Q: What does WC give for Ca1 O6 Ru1 Sr2 (Fm-3m, #225) (remark: not the ground state)?
A: The D(E) averaged from about 0.4 eV below to about 0.4 eV above EF is 0.377 states/eV per atom, the spin polarisation of the electronic states near the Fermi level is 55.59 % and the maximum atom-resolved spin moment is 0.909 Bohr magnetons.